First-principles data

When SrCu2Sn2 (C2/m) is calculated with r2SCAN+D3(BJ), the density of states within about 0.2 eV of the Fermi energy is 0.378 states/eV per atom. We ran DFT-LDA on ScNi4Au (F-43m) and found that its density of states within about 0.2 eV of the Fermi energy is 1.021 states/eV per atom. We ran PBEsol+SOC on La3ZnSn2 (P4/mmm) and found that its density of states within about 0.2 eV of the Fermi energy is 0.948 states/eV per atom. When Mo6RhCu (Pm-3) is calculated with DFT-LDA, the density of states within about 0.2 eV of the Fermi energy is 1.093 states/eV per atom.